trigonal intermetallic CoAuAl$_{3}$ (space group No. 156), +2% uniaxial strain along [0001], other dimensions held / LDA / mean nearest-neighbour (NN) spacing: 2.472 Å / shortest Au nearest-neighbour distance: 2.565 Å / longest Au–neighbour distance in the first coordination sphere: 2.874 Å
sinoite (disilicon dinitride oxide), +2.4% uniaxial strain along [100], other dimensions held / LDA / mean nearest-neighbour (NN) spacing: 1.673 Å / shortest Si nearest-neighbour distance: 1.638 Å / longest Si–neighbour distance in the first coordination sphere: 1.735 Å
Hf2ZrS3Se3, sheet, +2% uniaxial strain along a shortest lattice vector, other dimensions held / PBEsol / mean nearest-neighbour (NN) spacing: 2.569 Å / thickness between the outermost atoms: 3.162 Å / shortest Hf nearest-neighbour distance: 2.509 Å / longest Hf–neighbour distance in the first coordination sphere: 2.667 Å
HfZrTi2Si4 (space group Pm), +3% biaxial strain in the (010) plane, other dimensions held / PBEsol / mean nearest-neighbour (NN) spacing: 2.561 Å / shortest Zr nearest-neighbour distance: 2.732 Å / longest Zr–neighbour distance in the first coordination sphere: 2.991 Å
tetragonal BrCuMgP (space group No. 123), on the lattice of MgCuAsBr / PBE / mean nearest-neighbour (NN) spacing: 2.639 Å / average of the 6 shortest interatomic distances from the P site: 2.721 Å
aluminum nitride (AlN), +2.4% biaxial strain in the (11-20) plane, other dimensions held / PBEsol / mean nearest-neighbour (NN) spacing: 1.917 Å / shortest Al nearest-neighbour distance: 1.917 Å / longest Al–neighbour distance in the first coordination sphere: 1.938 Å
monoclinic potassium yttrium silver oxide (KY$_{2}$AgO$_{4}$) (space group No. 12), -2.4% biaxial strain in the (010) plane, other dimensions held / PBEsol / mean nearest-neighbour (NN) spacing: 2.311 Å / shortest Ag nearest-neighbour distance: 2.567 Å / longest Ag–neighbour distance in the first coordination sphere: 2.613 Å
rhombohedral iridium nickel silicide (IrNiSi$_{4}$) (space group No. 166), on the lattice of CoNiSi4 / PBEsol / mean nearest-neighbour (NN) spacing: 2.278 Å / average of the 8 shortest interatomic distances from the Ir site: 2.357 Å
SSeZr, 2D slab, -1.6% biaxial strain in its plane / PBEsol / mean nearest-neighbour (NN) spacing: 2.578 Å / thickness between the outermost atoms: 3.081 Å / shortest Zr nearest-neighbour distance: 2.531 Å / longest Zr–neighbour distance in the first coordination sphere: 2.672 Å
NbVO4 (space group Pmn21), +2.25% uniaxial strain along [010], other dimensions held / PBEsol / mean nearest-neighbour (NN) spacing: 1.924 Å / shortest Nb nearest-neighbour distance: 1.866 Å / longest Nb–neighbour distance in the first coordination sphere: 2.210 Å
ordered SnS$_{0.5}$Se$_{0.5}$, 2D slab, on the lattice of Ge2SSe / PBEsol / mean nearest-neighbour (NN) spacing: 2.653 Å / thickness between the outermost atoms: 3.302 Å / Sn-site bond distance averaged over the first neighbor shell: 2.778 Å
monoclinic S$_{3}$Se$_{2}$Sn$_{6}$Te (space group No. 10), on the lattice of Pb6S3Se2Te / PBEsol / mean nearest-neighbour (NN) spacing: 2.949 Å / average of the 6 shortest interatomic distances from the Sn site: 3.037 Å
scheelite-type strontium molybdate (space group No. 88), +1.5% shear strain between [001] and [110] / PBE / mean nearest-neighbour (NN) spacing: 1.920 Å / shortest O nearest-neighbour distance: 1.783 Å / longest O–neighbour distance in the first coordination sphere: 1.785 Å
monoclinic zirconium tungsten tin sulfide (ZrWSn$_{2}$S$_{8}$) (space group No. 12), +1.12% shear strain between [010] and [001] / r2SCAN / mean nearest-neighbour (NN) spacing: 2.482 Å / shortest Sn nearest-neighbour distance: 2.589 Å / longest Sn–neighbour distance in the first coordination sphere: 2.628 Å
MnLi (space group Pm-3m), on the lattice of MnV / PBEsol / mean nearest-neighbour (NN) spacing: 2.457 Å / average of the 8 shortest interatomic distances from the Li site: 2.457 Å
Lu2SSe2 (space group P-6m2), on the lattice of Y2SSe2 / PBE / mean nearest-neighbour (NN) spacing: 2.775 Å / Lu-site bond distance averaged over the first neighbor shell: 2.843 Å
monoclinic lithium silver fluoride (LiAgF$_{2}$) (space group No. 8), -2.4% uniaxial strain along [100], other dimensions held / PBEsol / mean nearest-neighbour (NN) spacing: 2.030 Å / shortest F nearest-neighbour distance: 1.885 Å / longest F–neighbour distance in the first coordination sphere: 2.042 Å
orthorhombic AsBiGa$_{3}$P (space group No. 44), on the lattice of In3PAsBi / PBEsol / mean nearest-neighbour (NN) spacing: 2.659 Å / average of the 4 shortest interatomic distances from the Ga site: 2.700 Å
WMoO6 (space group Pmm2), +1.5% uniaxial strain along [001], other dimensions held / PBEsol / mean nearest-neighbour (NN) spacing: 1.816 Å / shortest W nearest-neighbour distance: 1.760 Å / longest W–neighbour distance in the first coordination sphere: 1.902 Å
tetragonal intermetallic AgGaSn (space group No. 107), +2% biaxial strain in the (001) plane, other dimensions held / PBEsol / mean nearest-neighbour (NN) spacing: 2.911 Å / shortest Ga nearest-neighbour distance: 2.817 Å / longest Ga–neighbour distance in the first coordination sphere: 3.224 Å
trigonal cadmium zinc oxide (CdZn$_{2}$O$_{3}$) (space group No. 156), +2% biaxial strain in the (0001) plane, other dimensions held / PBE / mean nearest-neighbour (NN) spacing: 2.043 Å / shortest Cd nearest-neighbour distance: 2.185 Å / longest Cd–neighbour distance in the first coordination sphere: 2.258 Å
tetragonal intermetallic MnCo$_{7}$ (space group No. 123), +2% biaxial strain in the (110) plane, other dimensions held / PBE / mean nearest-neighbour (NN) spacing: 2.460 Å / shortest Co nearest-neighbour distance: 2.448 Å / longest Co–neighbour distance in the first coordination sphere: 2.511 Å
cubic tin carbide (Sn$_{7}$C) (space group No. 215), -4.5% biaxial strain in the (001) plane, other dimensions held / PBE / mean nearest-neighbour (NN) spacing: 2.454 Å / shortest C nearest-neighbour distance: 2.258 Å / longest C–neighbour distance in the first coordination sphere: 2.258 Å
Ti3CN2 (space group P-3m1), +1.5% shear strain between [0001] and [11-20] / PBE / mean nearest-neighbour (NN) spacing: 2.117 Å / shortest C nearest-neighbour distance: 2.123 Å / longest C–neighbour distance in the first coordination sphere: 2.142 Å
rhombohedral yttrium gallium nitride (YGaN$_{2}$) (space group No. 166), on the lattice of YInN2 / PBEsol / mean nearest-neighbour (NN) spacing: 2.350 Å / average of the 6 shortest interatomic distances from the Ga site: 2.325 Å
hexagonal lithium iodide, +2.4% biaxial strain in the (0001) plane, other dimensions held / PBE / mean nearest-neighbour (NN) spacing: 2.825 Å / shortest I nearest-neighbour distance: 2.825 Å / longest I–neighbour distance in the first coordination sphere: 2.838 Å
monoclinic AlAs$_{3}$B$_{2}$N$_{6}$ (space group No. 8), on the lattice of Ga3AlB2N6 / r2SCAN / mean nearest-neighbour (NN) spacing: 1.684 Å / average of the 3 shortest interatomic distances from the As site: 1.898 Å
cubic As$_{4}$Cu$_{12}$S$_{13}$ (space group No. 217), +2% biaxial strain in the (001) plane, other dimensions held / PBEsol / mean nearest-neighbour (NN) spacing: 2.251 Å / shortest Cu nearest-neighbour distance: 2.220 Å / longest Cu–neighbour distance in the first coordination sphere: 2.296 Å
Ti2V2Si3Pd (space group Pmmm), on the lattice of Ti2V2Si3Ge / r2SCAN / mean nearest-neighbour (NN) spacing: 2.509 Å / average of the 12 shortest interatomic distances from the Pd site: 2.774 Å
1T-chromium ditelluride, on the lattice of RhTe2 / rVV10 / mean nearest-neighbour (NN) spacing: 2.715 Å / average of the 6 shortest interatomic distances from the Cr site: 2.715 Å
Sn3PtS8, sheet / PBE / mean nearest-neighbour (NN) spacing: 2.487 Å / thickness between the outermost atoms: 2.997 Å / unit-cell parameter a: 7.333 Å / average of the 6 shortest interatomic distances from the Pt site: 2.411 Å
monoclinic B$_{6}$NP$_{5}$ (space group No. 8), +1.5% shear strain between [100] and [010] / r2SCAN / mean nearest-neighbour (NN) spacing: 1.800 Å / shortest B nearest-neighbour distance: 1.638 Å / longest B–neighbour distance in the first coordination sphere: 1.926 Å